Calculated properties

binary-encounter-Bethe (BEB) theory on G0W0 levels//ωB97X-D3(BJ) gives gaseous FeCp(CO)2 (name: dicarbonyl(cyclopentadienyl)iron) (remark: not checked against measurements) a total electron-impact ionization cross section at 50 eV of 19.5 Å², a total electron-impact ionization cross section at 70 eV of 21.3 Å², a total electron-impact ionization cross section at 100 eV of 21.5 Å², a total electron-impact ionization cross section at 200 eV of 18.2 Å², a total electron-impact ionization cross section at 500 eV of 11.3 Å² and a total electron-impact ionization cross section at 1000 eV of 7.03 Å².

PBEsol on r2SCAN+rVV10 geometries predicts that perovskite SrTiO3 with 4 Bi for Sr and 4 Sc for Ti in 8 formula units (one quasi-random cell, stress-free, space group Cc, pseudocubic axes a ≤ b ≤ c) (remark: not checked against measurements) has a mean Born effective charge of Sr along a of 2.56 e, a mean Born effective charge of Sr along b of 2.75 e, a mean Born effective charge of Sr along c of 2.75 e, a mean Born effective charge of Bi along a of 4.78 e, a mean Born effective charge of Bi along b of 4.24 e and a mean Born effective charge of Bi along c of 4.24 e.

DD-PBE0 gives H interstitial in amorphous Sn-Zn-O (Sn:Zn = 1:1) (sample #4 (155 atoms), Fermi level at the CBM, relative to ½H2) (remark: a learned potential made the glass; not checked against measurements) a formation energy at the most stable site (charge +1) of -0.99 eV, a formation energy at the most stable site (charge -1, counting only the hydride at -1) of 0.51 eV and a formation energy at the most stable site (charge -1, as a hydroxyl beside two trapped electrons) of -0.70 eV.

HSE06 gives the Mg-N pair (Mg_In–N_P) in zinc-blende indium phosphide (ground-state configuration in each charge state) a lowest principal value of the elastic dipole (positive if it expands the crystal) (charge -1, Fermi level at the valence band top) of -13.1 eV, a middle principal value of the elastic dipole (positive if it expands the crystal) (charge -1, Fermi level at the valence band top) of -13.1 eV and a highest principal value of the elastic dipole (positive if it expands the crystal) (charge -1, Fermi level at the valence band top) of -12.5 eV.

HISS predicts that a near-interface V_P at the HfO2/InP(001) interface, In-terminated (depth 8.0 Å into InP from interface 1 (top cation-terminated InP(001)/HfO2 interface), bonded to 4 In) (remark: one site in one model; shallow levels aren't counted) has a stable charge with the Fermi level at the VBM of InP of 3 e and a stable charge with the Fermi level at the CBM of InP of -1 e.

harmonic transition-state theory on r2SCAN+rVV10//rev-vdW-DF2 predicts that on Rh(100), the step Rh(cyclo-CH2CHCHCHCHCH)(a) → Rh(a) + cyclo-CH2CHCHCHCHCH(a) (remark: the same calculation in rev-vdW-DF2 missed its lab check on barriers; a bond is so stretched that an adsorbate may be little more than its pieces) has a log10 of the forward rate constant in s⁻¹ (200 °C) of 9.2, a log10 of the forward rate constant in s⁻¹ (300 °C) of 9.8 and a log10 of the forward rate constant in s⁻¹ (400 °C) of 10.2.

optB88-vdW//rev-vdW-DF2 gives the reaction H2* → 2 H* on Si-terminated PtSi(011) (axes b < a < c) precovered with 15.8 Si per nm² (lateral cell area: 1.58 nm²) (remark: the same calculation in rev-vdW-DF2 missed its lab check on clean surfaces' barriers; the surface itself rearranges; the layer rearranges into a lower form than its reference; an adsorbed state may be short-lived; the search may have missed a lower arrangement of the layer) a reverse activation barrier from the separately adsorbed products of 2.15 eV.

HSE06 on r2SCAN+rVV10 geometries predicts that polar orthorhombic (Pca21) HfO2 with Y on 12.5% of the cation sites and compensating vacancies on 3.12% of the O sites (-2% biaxial strain relative to the polar phase's (111) plane, lowest-energy orientation for this phase, one Hf28Y4O62 SQS cell) (remark: not checked against measurements) has a theoretical band gap (counting any defect levels) of 5.50 eV.

r2SCAN predicts that interstitial oxygen close to the interface between SiO2 and GaN(1-100) (interface 1, 0.7 Å inside the a-SiO2, the +2 charge state binding to 2 Ga and 1 Si, the -2 state to 1 Ga and 1 Si) (remark: one site in one model; a metastable level in HSE06; the same calculation in HSE06 missed its lab check) has a transition level above valence band of GaN (0/-1) of 2.22 eV.

r2SCAN on HSE06 geometries predicts that the Li-Na pair (Li_Zn–Na_Zn) in wurtzite zinc oxide (q = -1, S = 1/2, approximately C1 symmetry) has a net spin on all the Li atoms of 0.00 electrons, a net spin on all the Na atoms of 0.01 electrons, a net spin on all the O atoms of 0.91 electrons and a net spin on all the Zn atoms of 0.09 electrons.

harmonic transition-state theory on r2SCAN+rVV10//rev-vdW-DF2 predicts that the reaction Ir(C2H4)(Cp)* → Ir(Cp)* + C2H4* on Ir(211) (remark: the same calculation in rev-vdW-DF2 missed its lab check on barriers; an adsorbate's ring lies on the surface, and has nearly left its metal) has a log10 of the forward rate constant in s⁻¹ (200 °C) of 11.3, a log10 of the forward rate constant in s⁻¹ (300 °C) of 11.7 and a log10 of the forward rate constant in s⁻¹ (400 °C) of 12.0.

r2SCAN on r2SCAN+rVV10 geometries gives an F atom (bonded to W, and to Al of the surface; one of 2 alike) of intact adsorbed WF6 on AlN(0001) with a 3:4 ratio of adsorbed F to top-layer Al (at a coverage of 1.00/nm²) (remark: the slab has an unscreened polarization field; a bond of the surface opens) a Bader charge of F (ground state) of -0.78 e, a Bader charge of F (with the core hole, counting its charge) of -0.04 e, an adsorbate's gain of Bader electrons with the core hole (which overstates the charge transfer) of 0.13 and a range of the initial-state F 1s shifts over the like atoms (highest less lowest) of 0.09 eV.

r2SCAN gives the B-Mg pair (B_Ga–Mg_Ga) in cubic gallium arsenide (charge -1, atom: Mg with 4 As at 2.54 to 2.56 Å, part of the defect) a Bader charge of Mg (ground state) of 1.53 e.

RPBE//r2SCAN+rVV10 predicts that the reaction O-H* + (O)2HfCl2* → (O)3HfCl* + HCl (later ligand exchange; following O-H* + HfCl4 → O-HfCl3* + HCl and then O-H* + O-HfCl3* → (O)2HfCl2* + HCl; the grafted Hf is bonded to two O and one OH of the surface) on hydroxylated α-Al2O3(0001) surface (15.3 bridging OH nm⁻²) (lateral cell area of 1.37 nm²) (remark: r2SCAN+rVV10 missed its lab check on barriers; a lower path may exist; may be largely strain; the saddle may be that of another motion) has an activation barrier of 1.62 eV and a reverse barrier (from an intermediate) of 0.08 eV.

HSE06 ΔSCF on r2SCAN+rVV10 geometries predicts that a C atom (in C2H5; bonded to 2 H and C, and to Ge of the surface) of reacted GaEt3 (split into C4H10Ga (on Ge) and C2H5 (on Ge)) on bare Ge(100), with buckled dimers (p(2×2)) (coverage 0.78 per nm²) (remark: its lab check passed, but had no case like this; other products may be lower) has a core-level C 1s binding energy (from the vacuum level of the adsorbate-free surface, calibrated to one measured line) of 288.73 eV.

r2SCAN predicts that an O atom (neighbours Ga at 1.80 Å (which has 4 O), Ga at 1.82 Å (3 O); 2.64 Å from the defect) at an O vacancy (charge 0; the missing O was bonded to 1 In and 2 Ga; nearest metals Ga at 1.3 Å, Ga at 1.8 Å, In at 2.4 Å, Ga at 3.3 Å and Ga at 3.6 Å) in amorphous indium gallium oxide with an atomic In:Ga ratio of 1:5 (remark: such values missed their lab check; a learned potential made the glass; the sign means little, as η is near 1) has a quadrupole coupling C_Q of ¹⁷O of 3.98 MHz and a field-gradient asymmetry η of 0.95.

HSE06 gives the Mg-Nb pair (Mg_Hf–Nb_Hf) in monoclinic hafnium oxide (charge 0, spin 1/2, about C1 symmetry, nucleus: O with 3 Hf at 2.03 to 2.16 Å, 2.88 Å from the atom with the most spin) (remark: this charge is never the stable one) an isotropic ¹⁷O hyperfine coupling a of -4.61 MHz, an axial ¹⁷O hyperfine coupling b (A∥ = a + 2b) of -4.98 MHz, a quadrupole coupling eQVzz/h of ¹⁷O of -0.96 MHz, a field-gradient asymmetry η of 0.61, a net spin on the atom (in its Voronoi cell) of 0.027 electrons and a net s spin on the atom (in its PAW sphere) of 0.001 electrons.

RPBE//rev-vdW-DF2 gives the reaction Si2H6* → 2 SiH3* on Ni-terminated δ-Ni2Si(100) (axes b < a < c) precovered with 5.7 Cl per nm² (1.05 nm² cell) (remark: not checked against measurements; the layer rearranges into a higher form than its reference, and a lower one may exist; it may split as it lands) a reaction energy (each species adsorbed separately) of -0.76 eV.

ωB97M-V/SMD//B3LYP-D4 predicts that the aqueous cleavage of the Si-C bond of Si(OSiH3)2(OH)-CH3 (a cluster model of a low-k organosilicate) by water (helped by NH3) (3 further explicit waters, etchant at 1 mol/L, associative path) (remark: this method missed its lab check) has a Gibbs energy of the reactant complex relative to the separated reactants (25 °C) of 23.1 kJ/mol, a Gibbs energy of the first transition state relative to the separated reactants (Si-O forms and H transfer, 25 °C) of 69.2 kJ/mol, a Gibbs energy of the intermediate relative to the separated reactants (adduct, 25 °C) of 60.2 kJ/mol, a Gibbs energy of the second transition state relative to the separated reactants (Si-C breaks and H transfer, 25 °C) of 164.6 kJ/mol and a Gibbs energy of the product complex relative to the separated reactants (25 °C) of -71.7 kJ/mol.

binary-encounter-Bethe (BEB) theory on G0W0 levels//ωB97X-D3(BJ) predicts that gaseous LaH (name: lanthanum monohydride) (remark: not checked against measurements; spin-contaminated) has a total electron-impact ionization cross section at 50 eV of 9.53 Å², a total electron-impact ionization cross section at 70 eV of 8.87 Å², a total electron-impact ionization cross section at 100 eV of 7.81 Å², a total electron-impact ionization cross section at 200 eV of 5.46 Å², a total electron-impact ionization cross section at 500 eV of 2.93 Å² and a total electron-impact ionization cross section at 1000 eV of 1.72 Å².

HSE06 predicts that the Zr-Na pair (Zr_Si–Na_i) in quartz (silica) in P3221, trigonal (charge 0, spin 1/2, about C1 symmetry, nucleus: Zr with 4 O at 1.97 to 2.06 Å, part of the defect and with the most spin) (remark: this charge is never the stable one) has a net spin on the atom (in its Voronoi cell) of 0.685 electrons, a net s spin on the atom (in its PAW sphere) of 0.082 electrons, a net p spin on the atom (in its PAW sphere) of -0.002 electrons, a net d spin on the atom (in its PAW sphere) of 0.439 electrons and a net f spin on the atom (in its PAW sphere) of 0.001 electrons.

HSE06 gives a regular O atom (as a self-trapping site) near the interface of SiO2 on the polar faces of 4H-SiC (1.0 Å into the amorphous SiO2 from interface 1, the Si face, (0001), of 4H-SiC against SiO2, at a site bonded to 2 Si, Fermi level at the VBM of 4H-SiC) (remark: one site in one model; not checked against measurements) a formation energy from the neutral site as built (charge 0) of 0.00 eV.

r2SCAN gives an O atom (bonded to 1 Ga and 3 Zn at 1.88 to 2.07 Å) in amorphous gallium zinc oxide with an atomic Ga:Zn ratio of 1:5 (melt-quench model no. 5, without defects) (remark: such values missed their lab check; a learned potential made the glass) a quadrupole coupling C_Q of ¹⁷O of -2.65 MHz and a field-gradient asymmetry η of 0.58.

binary-encounter-Bethe (BEB) theory on G0W0 levels//ωB97X-D3(BJ) predicts that gaseous B(SiH3) (name: (silyl)boron) (remark: not checked against measurements; a structure keeps a stray imaginary mode) has a total electron-impact ionization cross section at 10 eV of 0.351 Å², a total electron-impact ionization cross section at 12 eV of 0.835 Å², a total electron-impact ionization cross section at 15 eV of 1.83 Å², a total electron-impact ionization cross section at 20 eV of 3.70 Å², a total electron-impact ionization cross section at 30 eV of 5.99 Å² and a total electron-impact ionization cross section at 50 eV of 7.24 Å².

transition-state theory with Eckart tunneling on ωB97M-V//ωB97X-D3(BJ) gives the gas-phase abstraction Rh(Me-amd)(CO)2 + NH2 → Rh(CH3NC(CH3)NCH2)(CO)2 + NH3 (Me-amd: N,N'-dimethylacetamidinate) (remark: not checked against measurements; overstated, as the saddle lies below the reactants) a log10 of the reaction probability per collision (100 °C, high-pressure limit) of -4.3, a log10 of the reaction probability per collision (200 °C, high-pressure limit) of -4.5, a log10 of the reaction probability per collision (300 °C, high-pressure limit) of -4.6 and a log10 of the reaction probability per collision (400 °C, high-pressure limit) of -4.6.

LC-ωPBE-D3(BJ)/SMD//B3LYP-D4 predicts that germanium Ge-Ge bond oxidation (aqueous, oxidizer H2O2, cluster model GeH2(GeH3)-GeH3) (no additional explicit waters, 1 M etchant, concerted oxidation) (remark: this method missed its lab check; a closed shell was kept, though an open one is lower; B3LYP-D4 and ωB97M-V disagree, so the saddle may be misplaced; ωB97M-V's barriers for Ge and SiGe are far above those from measured etch rates) has a Gibbs energy barrier at 25 °C (largest rise from the reactants or any minimum reached first) of 221.5 kJ/mol and a log10 of the Eyring rate per bond in s⁻¹ (25 °C, 1 mol/L of etchant) of -26.0.

HSE06 predicts that interstitial Pt in hexagonal La2O3 in P-3m1 (in the lowest form on its migration path) (remark: a rival form or path lies close; not checked against measurements) has a lowest principal value of the elastic dipole (positive if it expands the crystal) (charge +2, Fermi level at the valence band top) of 13.2 eV, a middle principal value of the elastic dipole (positive if it expands the crystal) (charge +2, Fermi level at the valence band top) of 13.9 eV and a highest principal value of the elastic dipole (positive if it expands the crystal) (charge +2, Fermi level at the valence band top) of 25.4 eV.

harmonic transition-state theory on optB88-vdW//rev-vdW-DF2 gives the reaction TiCpCl3* → Ti(cyclo[CCHCHCHCH])Cl3* + H* on Si/Ti-terminated C54-TiSi2(131) (axes a < b < c) (remark: the same calculation in rev-vdW-DF2 missed its lab check on barriers; the barrier may be too low, as DFT didn't follow the whole path; a much lower path may exist; it probably has a faster way to split) a log10 of the forward rate constant in s⁻¹ (200 °C) of -4.2, a log10 of the forward rate constant in s⁻¹ (300 °C) of -1.3, a log10 of the forward rate constant in s⁻¹ (400 °C) of 0.7 and a log10 of the reaction probability per collision from the gas (300 °C) of 0.0.

B3LYP-D4/C-PCM predicts that the third intermediate in the aqueous cleavage of the Si-N bond of Si(NHSiH3)2(NH2)-NHSiH3 (a cluster model of silicon nitride) by H2F3⁻ (3 further explicit waters, etchant at 1 mol/L, associative path; at this point: adduct) has a Si-N distance (bond to the leaving group) of 1.844 Å, a Si-F distance (new bond) of 1.743 Å and an angle between the new bond and the bond to the leaving group of 89 degrees.

HISS predicts that F on O's site in HfZrO4 in Pc (on the O site with 1 Hf + 2 Zr neighbours at a mean 2.11 Å, net spin 0 μB at charge +1 and 1 μB at charge 0, in a metastable form at charge +1) (remark: from an extrapolated curve; such values missed their lab check) has a relaxation energy (charge 0, from the geometry of charge +1) of 0.88 eV and a Huang Rhys factor (charge 0, from the geometry of charge +1) of 16.

r2SCAN gives Sn solute in TaC (tantalum carbide) in Fm-3m, cubic (Δμ_i ≤ 0 and vacancy E_f ≥ 0 as the only bounds on the rich limits, no limits from other compounds) (remark: this method missed its lab check) an equilibrium activation energy of diffusion by Ta vacancies, from its most stable site (Ta-rich) of 7.70 eV, an equilibrium activation energy of diffusion by C vacancies, from its most stable site (Ta-rich) of 6.47 eV, an equilibrium activation energy of diffusion by Ta vacancies, from its most stable site (C-rich) of 7.07 eV and an equilibrium activation energy of diffusion by C vacancies, from its most stable site (C-rich) of 8.36 eV.

DD-r2SCAN gives the Al-F pair (Al_Si–F_i) in 4H-silicon carbide (h configuration on the Si sublattice, M(q = -1) = 1 μ_B, M(q = -2) = 0 μ_B) (remark: one charge is never the lowest (negative U); the pair isn't bound at some charges; such barriers missed their lab check, and real ones can be far lower) a classical capture barrier from the configuration-coordinate curves (electron capture at charge -1) of 0.20 eV.